Relaxed structures from a DFT study of N2H4 adsorbed on Rh(111) precovered with 2.5 Me-amd per nm²

They can include metastable forms and reference structures, such as a clean host or a free molecule. Learned potentials proposed many of the starting structures, and made any amorphous part.

A slab (C16H40N10Rh100), relaxed in rev-vdW-DF2 with the first 50 atoms held:
166
Lattice="13.4753 0 0 -6.7377 11.67 0 0 0 25" pbc="T T F"
Rh 0 1.556 6
Rh 2.695 1.556 6
Rh 5.39 1.556 6
Rh 8.085 1.556 6
Rh 10.78 1.556 6
Rh -1.347 3.89 6
Rh 1.348 3.89 6
Rh 4.043 3.89 6
Rh 6.738 3.89 6
Rh 9.433 3.89 6
Rh -2.695 6.224 6
Rh 0 6.224 6
Rh 2.695 6.224 6
Rh 5.39 6.224 6
Rh 8.085 6.224 6
Rh -4.043 8.558 6
Rh -1.347 8.558 6
Rh 1.348 8.558 6
Rh 4.043 8.558 6
Rh 6.738 8.558 6
Rh -5.39 10.892 6
Rh -2.695 10.892 6
Rh 0 10.892 6
Rh 2.695 10.892 6
Rh 5.39 10.892 6
Rh 1.348 0.778 8.2
Rh 4.043 0.778 8.2
Rh 6.738 0.778 8.2
Rh 9.433 0.778 8.2
Rh 12.128 0.778 8.2
Rh 0 3.112 8.2
Rh 2.695 3.112 8.2
Rh 5.39 3.112 8.2
Rh 8.085 3.112 8.2
Rh 10.78 3.112 8.2
Rh -1.347 5.446 8.2
Rh 1.348 5.446 8.2
Rh 4.043 5.446 8.2
Rh 6.738 5.446 8.2
Rh 9.433 5.446 8.2
Rh -2.695 7.78 8.2
Rh 0 7.78 8.2
Rh 2.695 7.78 8.2
Rh 5.39 7.78 8.2
Rh 8.085 7.78 8.2
Rh -4.043 10.114 8.2
Rh -1.347 10.114 8.2
Rh 1.348 10.114 8.2
Rh 4.043 10.114 8.2
Rh 6.738 10.114 8.2
Rh 1.35 2.335 10.341
Rh 8.09 4.666 10.341
Rh -0.002 9.333 10.343
Rh 5.39 9.337 10.344
Rh 2.699 0.001 10.372
Rh -1.353 2.346 10.381
Rh 4.048 2.348 10.376
Rh 6.75 2.322 10.373
Rh 9.424 2.328 10.372
Rh -2.68 4.664 10.396
Rh 0 4.669 10.373
Rh 2.709 4.66 10.365
Rh 5.392 4.665 10.374
Rh -4.036 7.006 10.36
Rh -1.341 6.986 10.401
Rh 1.34 6.991 10.377
Rh 4.053 6.996 10.372
Rh 6.722 6.995 10.374
Rh -2.694 9.346 10.371
Rh 2.693 9.349 10.374
Rh -5.392 9.351 10.373
Rh -6.722 11.664 10.378
Rh -1.36 11.664 10.375
Rh 1.347 11.668 10.376
Rh 4.033 11.666 10.378
Rh 0.014 1.555 12.508
Rh 2.696 1.571 12.506
Rh 5.394 1.554 12.503
Rh 10.804 1.563 12.507
Rh 1.367 3.872 12.495
Rh 6.76 3.885 12.5
Rh 9.423 3.891 12.512
Rh 2.688 6.239 12.497
Rh 8.071 6.215 12.501
Rh -4.063 8.542 12.495
Rh -1.338 8.56 12.508
Rh 1.339 8.562 12.507
Rh 4.041 8.564 12.506
Rh 6.731 8.557 12.512
Rh -0.014 10.878 12.506
Rh 5.398 10.89 12.51
Rh 8.098 1.55 12.647
Rh 4.047 3.896 12.644
Rh -2.735 6.247 12.613
Rh -2.694 10.884 12.641
Rh -1.332 3.882 12.65
Rh 0.012 6.213 12.658
Rh 5.381 6.222 12.656
Rh -5.379 10.888 12.664
Rh 2.697 10.9 12.655
N 8.185 1.414 14.693
N -1.133 3.966 14.713
N 4.116 4.036 14.69
N 0.163 5.902 14.703
N 5.279 6.058 14.698
N -2.953 6.33 14.714
N -5.162 10.892 14.709
N -2.829 10.873 14.692
N 2.597 11.053 14.701
H 2.795 2.418 14.811
H 6.901 3.058 14.804
H 6.04 7.997 14.827
H 3.393 9.122 14.811
H -0.761 10.557 14.79
H 6.243 10.65 14.825
H 10.915 2.46 14.927
H 9.529 6.162 14.915
H 1.007 7.799 14.919
H -3.09 8.287 15.013
H -2.414 5.523 15.066
H -1.589 7.692 15.137
C 8.814 0.431 15.348
C -0.263 4.794 15.319
C 4.777 4.999 15.343
C 3.535 2.935 15.449
C 1.021 6.827 15.44
C -3.991 10.953 15.352
H -0.959 2.003 15.543
C 7.591 2.502 15.46
C 11.798 2.841 15.467
H 2.078 6.49 15.459
C 5.906 7.118 15.478
N -2.556 7.516 15.455
C 3.186 9.972 15.485
C -1.584 10.877 15.454
C 7.089 10.855 15.501
H 4.296 2.185 15.739
H 5.416 0.218 15.824
H 8.35 3.225 15.823
H 6.912 6.832 15.846
H 0.142 0.151 15.999
H 4.147 10.262 15.951
H 7.008 2.135 16.325
H 5.285 7.428 16.339
H 2.502 9.611 16.276
H 7.112 10.058 16.267
H -1.614 10.179 16.311
H 3.007 3.279 16.356
H 11.478 3.135 16.485
H 0.67 6.989 16.476
C 0.208 4.479 16.723
C 4.972 4.892 16.842
C 8.942 0.512 16.856
H 0.247 3.395 16.883
H 1.212 4.883 16.896
C -3.974 11.098 16.86
H 5.934 5.326 17.14
H 9.007 1.553 17.192
H 4.956 3.849 17.173
H -4.87 11.614 17.221
H -3.099 11.669 17.191
H 3.1 11.658 17.207
H 8.071 0.053 17.355
H 4.183 5.433 17.392
H -3.933 10.11 17.352
H -0.463 4.91 17.485

A slab (C16H40N10Rh100), relaxed in rev-vdW-DF2 with the first 50 atoms held:
166
Lattice="13.4753 0 0 -6.7377 11.67 0 0 0 25" pbc="T T F"
Rh 0 1.556 6
Rh 2.695 1.556 6
Rh 5.39 1.556 6
Rh 8.085 1.556 6
Rh 10.78 1.556 6
Rh -1.347 3.89 6
Rh 1.348 3.89 6
Rh 4.043 3.89 6
Rh 6.738 3.89 6
Rh 9.433 3.89 6
Rh -2.695 6.224 6
Rh 0 6.224 6
Rh 2.695 6.224 6
Rh 5.39 6.224 6
Rh 8.085 6.224 6
Rh -4.043 8.558 6
Rh -1.347 8.558 6
Rh 1.348 8.558 6
Rh 4.043 8.558 6
Rh 6.738 8.558 6
Rh -5.39 10.892 6
Rh -2.695 10.892 6
Rh 0 10.892 6
Rh 2.695 10.892 6
Rh 5.39 10.892 6
Rh 1.348 0.778 8.2
Rh 4.043 0.778 8.2
Rh 6.738 0.778 8.2
Rh 9.433 0.778 8.2
Rh 12.128 0.778 8.2
Rh 0 3.112 8.2
Rh 2.695 3.112 8.2
Rh 5.39 3.112 8.2
Rh 8.085 3.112 8.2
Rh 10.78 3.112 8.2
Rh -1.347 5.446 8.2
Rh 1.348 5.446 8.2
Rh 4.043 5.446 8.2
Rh 6.738 5.446 8.2
Rh 9.433 5.446 8.2
Rh -2.695 7.78 8.2
Rh 0 7.78 8.2
Rh 2.695 7.78 8.2
Rh 5.39 7.78 8.2
Rh 8.085 7.78 8.2
Rh -4.043 10.114 8.2
Rh -1.347 10.114 8.2
Rh 1.348 10.114 8.2
Rh 4.043 10.114 8.2
Rh 6.738 10.114 8.2
Rh 0.002 0.001 10.343
Rh 6.74 2.328 10.337
Rh 8.079 4.666 10.343
Rh -1.347 7.002 10.332
Rh 4.047 7.004 10.344
Rh 2.699 0.015 10.377
Rh 10.777 0.015 10.382
Rh -1.348 2.338 10.375
Rh 1.359 2.327 10.37
Rh 4.043 2.332 10.374
Rh 9.445 2.338 10.396
Rh -2.688 4.66 10.383
Rh -0.005 4.658 10.377
Rh 2.705 4.663 10.372
Rh 5.373 4.663 10.374
Rh 1.349 7.018 10.373
Rh 6.751 7.005 10.403
Rh 9.427 7.007 10.386
Rh -5.384 9.335 10.376
Rh -2.709 9.33 10.376
Rh 0.002 9.336 10.375
Rh 2.688 9.333 10.377
Rh 5.411 9.327 10.382
Rh -1.337 11.658 10.371
Rh 1.339 11.664 10.37
Rh 0.01 1.546 12.501
Rh 5.406 1.546 12.499
Rh 8.073 1.556 12.512
Rh 1.335 3.907 12.502
Rh 6.707 3.857 12.492
Rh -2.655 6.245 12.491
Rh -0.004 6.233 12.504
Rh 2.694 6.232 12.506
Rh 5.375 6.224 12.513
Rh -1.357 8.548 12.503
Rh 4.051 8.556 12.511
Rh -5.391 10.912 12.506
Rh -2.694 10.892 12.504
Rh 2.72 10.901 12.507
Rh 5.401 10.897 12.511
Rh 2.695 1.566 12.647
Rh 9.4 3.899 12.567
Rh 8.074 6.181 12.572
Rh -4.035 8.564 12.649
Rh 0.011 10.888 12.647
Rh 10.787 1.561 12.653
Rh -1.339 3.891 12.652
Rh 4.029 3.893 12.657
Rh 1.352 8.571 12.657
Rh 6.751 8.562 12.666
N 9.158 4.423 14.609
N 8.42 5.688 14.615
N 2.742 1.734 14.695
N 10.894 1.719 14.71
N -1.346 3.697 14.722
N 3.931 3.74 14.704
N -4.167 8.572 14.726
N 6.975 8.61 14.725
N 1.246 8.73 14.705
N 0.098 10.761 14.696
H 1.413 0.123 14.8
H 5.53 0.718 14.808
H 4.732 5.662 14.828
H 2.025 6.793 14.823
H -2.101 8.282 14.849
H 9.426 0.246 14.882
H -0.446 5.569 14.919
H 4.91 8.355 14.869
H 10.108 4.532 15.005
H 8.994 6.46 14.996
H 8.623 3.7 15.106
H 7.543 5.581 15.141
C 11.686 2.588 15.342
C 3.398 2.696 15.35
C 8.139 8.75 15.366
C 0.733 9.782 15.351
C 6.241 0.181 15.459
C 2.105 0.671 15.463
C 10.257 0.656 15.48
H 0.584 4.232 15.477
C -0.462 4.603 15.45
C 4.558 4.794 15.486
C 1.838 7.652 15.49
C -2.914 8.701 15.468
C 5.746 8.69 15.504
H -2.65 9.756 15.672
H 4.21 11.487 15.689
H 6.996 0.921 15.796
H 5.518 9.727 15.82
H -3.896 11.609 15.847
H 5.545 4.481 15.895
H 2.809 7.937 15.938
H 1.513 1.06 16.312
H 3.925 5.132 16.328
H 1.164 7.306 16.297
H -1.058 11.49 16.341
H 9.841 1.024 16.437
H 5.774 8.045 16.404
H -2.927 8.143 16.424
H -0.805 4.79 16.485
C 12.094 2.328 16.779
C 8.12 9.097 16.842
H -0.342 2.64 16.94
C 3.55 2.606 16.856
C 0.882 9.871 16.857
H 12.019 1.262 17.023
H 7.344 9.848 17.044
H 3.513 1.567 17.199
H 4.507 3.033 17.179
H 1.803 9.379 17.19
H -4.397 9.503 17.177
H 0.917 10.914 17.191
H 2.748 3.161 17.375
H 0.038 9.381 17.372
H 11.468 2.883 17.499
H 7.887 8.218 17.467

A slab (C16H40N10Rh100), relaxed in rev-vdW-DF2 with the first 50 atoms held:
166
Lattice="13.4753 0 0 -6.7377 11.67 0 0 0 25" pbc="T T F"
Rh 0 1.556 6
Rh 2.695 1.556 6
Rh 5.39 1.556 6
Rh 8.085 1.556 6
Rh 10.78 1.556 6
Rh -1.347 3.89 6
Rh 1.348 3.89 6
Rh 4.043 3.89 6
Rh 6.738 3.89 6
Rh 9.433 3.89 6
Rh -2.695 6.224 6
Rh 0 6.224 6
Rh 2.695 6.224 6
Rh 5.39 6.224 6
Rh 8.085 6.224 6
Rh -4.043 8.558 6
Rh -1.347 8.558 6
Rh 1.348 8.558 6
Rh 4.043 8.558 6
Rh 6.738 8.558 6
Rh -5.39 10.892 6
Rh -2.695 10.892 6
Rh 0 10.892 6
Rh 2.695 10.892 6
Rh 5.39 10.892 6
Rh 1.348 0.778 8.2
Rh 4.043 0.778 8.2
Rh 6.738 0.778 8.2
Rh 9.433 0.778 8.2
Rh 12.128 0.778 8.2
Rh 0 3.112 8.2
Rh 2.695 3.112 8.2
Rh 5.39 3.112 8.2
Rh 8.085 3.112 8.2
Rh 10.78 3.112 8.2
Rh -1.347 5.446 8.2
Rh 1.348 5.446 8.2
Rh 4.043 5.446 8.2
Rh 6.738 5.446 8.2
Rh 9.433 5.446 8.2
Rh -2.695 7.78 8.2
Rh 0 7.78 8.2
Rh 2.695 7.78 8.2
Rh 5.39 7.78 8.2
Rh 8.085 7.78 8.2
Rh -4.043 10.114 8.2
Rh -1.347 10.114 8.2
Rh 1.348 10.114 8.2
Rh 4.043 10.114 8.2
Rh 6.738 10.114 8.2
Rh 5.397 0.001 10.342
Rh 1.348 7 10.341
Rh 6.736 11.666 10.344
Rh 2.697 0.015 10.372
Rh 8.089 0.012 10.378
Rh 10.784 0.01 10.375
Rh 1.346 2.33 10.376
Rh 4.035 2.327 10.373
Rh 6.757 2.333 10.373
Rh 9.436 2.342 10.378
Rh 12.115 2.33 10.373
Rh -2.695 4.685 10.378
Rh 0.009 4.655 10.371
Rh 2.682 4.66 10.368
Rh 5.384 4.676 10.373
Rh 8.087 4.691 10.378
Rh -4.036 6.995 10.38
Rh -1.349 6.999 10.375
Rh 4.041 6.998 10.372
Rh 6.716 6.992 10.38
Rh -5.386 9.33 10.354
Rh -2.676 9.331 10.357
Rh -0.008 9.328 10.384
Rh 2.713 9.332 10.379
Rh 5.394 9.317 10.404
Rh -0.016 1.539 12.503
Rh 5.4 1.553 12.507
Rh -1.349 3.885 12.499
Rh 4.053 3.88 12.495
Rh 6.739 3.883 12.507
Rh 9.428 3.906 12.509
Rh 0.012 6.219 12.498
Rh 2.662 6.217 12.501
Rh 1.348 8.547 12.513
Rh -4.016 8.614 12.473
Rh -5.392 10.904 12.512
Rh -2.684 10.905 12.502
Rh 0.001 10.892 12.515
Rh 2.688 10.865 12.504
Rh 5.403 10.894 12.515
Rh 10.775 1.548 12.644
Rh 1.354 3.876 12.644
Rh -2.683 6.229 12.647
Rh 5.339 6.198 12.644
Rh 8.071 6.233 12.585
Rh 6.776 8.58 12.576
Rh 8.097 1.549 12.663
Rh 2.699 1.562 12.652
Rh -1.347 8.556 12.664
Rh 4.034 8.55 12.651
N 7.947 6.887 14.616
N 7.233 8.168 14.606
N 10.633 1.527 14.693
N 8.3 1.558 14.712
N 2.601 1.712 14.701
N 1.43 3.73 14.692
N 5.011 6.23 14.714
N -2.6 6.344 14.728
N -1.46 8.378 14.72
N 4.068 8.358 14.715
H -0.775 1.823 14.804
H 6.235 1.842 14.831
H 0.114 5.347 14.778
H -0.811 10.356 14.843
H -3.299 11.471 14.803
H 6.096 4.455 14.917
H 9.714 4.609 14.875
H 8.934 7.021 14.905
H 3.626 10.386 14.916
H 7.825 8.906 15.005
H 6.343 8.073 15.115
H 7.452 6.237 15.238
C 2.047 2.742 15.349
C 4.311 7.197 15.333
C 9.471 1.468 15.352
C 11.878 1.471 15.45
H 4.4 4.289 15.385
C 5.267 4.98 15.425
C -1.894 7.299 15.367
C 3.189 0.633 15.484
C 7.074 1.587 15.501
C 0.779 4.786 15.457
C 10.493 5.135 15.457
C -0.878 9.469 15.493
C 3.474 9.451 15.478
H -2.142 4.424 15.563
H 2.382 9.324 15.606
H 12.133 0.44 15.767
H 0.151 9.238 15.832
H 1.5 5.515 15.874
H 6.841 0.607 15.96
H 4.127 0.936 15.989
H 2.487 0.24 16.244
H 11.855 2.124 16.343
H 7.11 2.352 16.301
H 0.159 4.384 16.279
H -1.495 9.736 16.371
H 5.547 5.137 16.485
H 10.081 5.353 16.462
H 3.941 9.568 16.475
C 3.806 6.988 16.748
C -1.601 7.149 16.847
C 9.485 1.287 16.857
C 2.12 2.78 16.863
H 3.605 5.928 16.941
H 2.874 7.545 16.908
H -1.467 6.095 17.117
H -0.685 7.686 17.121
H 10.341 0.678 17.171
H 8.573 0.792 17.207
H 3.057 2.34 17.224
H 2.058 3.805 17.244
H 1.291 2.206 17.313
H 9.56 2.258 17.378
H 4.532 7.333 17.504
H -2.419 7.552 17.468

A slab (C16H40N10Rh100), relaxed in rev-vdW-DF2 with the first 50 atoms held:
166
Lattice="13.4753 0 0 -6.7377 11.67 0 0 0 25" pbc="T T F"
Rh 0 1.556 6
Rh 2.695 1.556 6
Rh 5.39 1.556 6
Rh 8.085 1.556 6
Rh 10.78 1.556 6
Rh -1.347 3.89 6
Rh 1.348 3.89 6
Rh 4.043 3.89 6
Rh 6.738 3.89 6
Rh 9.433 3.89 6
Rh -2.695 6.224 6
Rh 0 6.224 6
Rh 2.695 6.224 6
Rh 5.39 6.224 6
Rh 8.085 6.224 6
Rh -4.043 8.558 6
Rh -1.347 8.558 6
Rh 1.348 8.558 6
Rh 4.043 8.558 6
Rh 6.738 8.558 6
Rh -5.39 10.892 6
Rh -2.695 10.892 6
Rh 0 10.892 6
Rh 2.695 10.892 6
Rh 5.39 10.892 6
Rh 1.348 0.778 8.2
Rh 4.043 0.778 8.2
Rh 6.738 0.778 8.2
Rh 9.433 0.778 8.2
Rh 12.128 0.778 8.2
Rh 0 3.112 8.2
Rh 2.695 3.112 8.2
Rh 5.39 3.112 8.2
Rh 8.085 3.112 8.2
Rh 10.78 3.112 8.2
Rh -1.347 5.446 8.2
Rh 1.348 5.446 8.2
Rh 4.043 5.446 8.2
Rh 6.738 5.446 8.2
Rh 9.433 5.446 8.2
Rh -2.695 7.78 8.2
Rh 0 7.78 8.2
Rh 2.695 7.78 8.2
Rh 5.39 7.78 8.2
Rh 8.085 7.78 8.2
Rh -4.043 10.114 8.2
Rh -1.347 10.114 8.2
Rh 1.348 10.114 8.2
Rh 4.043 10.114 8.2
Rh 6.738 10.114 8.2
Rh 1.35 2.335 10.341
Rh 8.091 4.666 10.341
Rh -0.002 9.333 10.342
Rh 5.39 9.338 10.344
Rh 2.699 0.001 10.373
Rh -1.352 2.346 10.381
Rh 4.048 2.348 10.376
Rh 6.75 2.322 10.373
Rh 9.424 2.328 10.372
Rh -2.68 4.664 10.396
Rh 0 4.669 10.373
Rh 2.709 4.66 10.365
Rh 5.393 4.665 10.374
Rh -4.036 7.006 10.36
Rh -1.341 6.986 10.401
Rh 1.34 6.991 10.376
Rh 4.054 6.997 10.372
Rh 6.722 6.995 10.374
Rh -2.694 9.346 10.371
Rh 2.693 9.349 10.374
Rh -5.392 9.351 10.373
Rh -6.722 11.664 10.378
Rh -1.36 11.665 10.375
Rh 1.348 11.668 10.376
Rh 4.033 11.666 10.378
Rh 0.014 1.556 12.508
Rh 2.696 1.572 12.506
Rh 5.394 1.555 12.503
Rh 10.804 1.564 12.508
Rh 1.367 3.873 12.495
Rh 6.76 3.885 12.5
Rh 9.423 3.891 12.512
Rh 2.688 6.239 12.497
Rh 8.071 6.216 12.501
Rh -4.063 8.542 12.495
Rh -1.338 8.56 12.508
Rh 1.339 8.563 12.507
Rh 4.042 8.564 12.506
Rh 6.731 8.557 12.512
Rh -0.014 10.879 12.506
Rh 5.398 10.89 12.51
Rh 8.098 1.551 12.647
Rh 4.048 3.896 12.644
Rh -2.735 6.247 12.613
Rh -2.694 10.884 12.641
Rh -1.33 3.883 12.651
Rh 0.013 6.215 12.656
Rh 5.381 6.222 12.656
Rh -5.378 10.888 12.665
Rh 2.698 10.901 12.655
N 8.187 1.414 14.693
N -1.122 3.969 14.714
N 4.118 4.036 14.69
N 0.165 5.911 14.702
N 5.279 6.059 14.698
N -2.953 6.324 14.714
N -5.16 10.892 14.71
N -2.827 10.873 14.691
N 2.598 11.053 14.701
H 2.799 2.417 14.815
H 6.899 3.057 14.806
H 6.034 8.001 14.825
H 3.391 9.122 14.811
H -0.759 10.561 14.788
H 6.244 10.658 14.824
H 10.937 2.453 14.935
H 9.53 6.149 14.915
H 0.996 7.814 14.916
H -3.105 8.28 15.014
H -2.408 5.521 15.065
H -1.599 7.697 15.136
C 8.818 0.433 15.348
C -0.253 4.8 15.317
C 4.778 4.999 15.343
C 3.542 2.932 15.449
C 1.017 6.842 15.437
C -3.988 10.95 15.353
H -0.929 2.005 15.537
C 7.595 2.504 15.46
C 11.822 2.838 15.469
H 2.076 6.513 15.455
C 5.901 7.122 15.477
N -2.564 7.514 15.455
C 3.188 9.972 15.485
C -1.583 10.877 15.454
C 7.091 10.851 15.502
H 4.306 2.182 15.731
H 5.416 0.217 15.827
H 8.354 3.229 15.816
H 6.908 6.839 15.846
H 4.15 10.262 15.948
H 0.148 0.143 16.011
H 7.018 2.138 16.329
H 5.279 7.431 16.338
H 2.505 9.614 16.278
H 7.11 10.045 16.259
H -1.61 10.176 16.308
H 3.021 3.273 16.361
H 11.508 3.127 16.49
H 0.666 7.002 16.473
C 0.227 4.485 16.718
C 4.974 4.889 16.842
C 8.95 0.519 16.855
H 0.28 3.4 16.872
H 1.227 4.9 16.889
C -3.967 11.087 16.861
H 5.922 5.348 17.146
H 3.632 0.012 17.188
H 9.033 1.561 17.185
H 4.986 3.843 17.165
H -4.875 11.575 17.233
H 3.1 11.652 17.208
H -3.892 10.099 17.347
H 8.072 0.078 17.358
H 4.167 5.402 17.394
H -0.446 4.903 17.486
